Computed values

monoclinic Fe3O10P2 (P2_1/c)
functional: r²SCAN+U
mean on site force constant (Fe): 285 N/m
mean on site force constant (P): 956 N/m
mean on site force constant (O): 314 N/m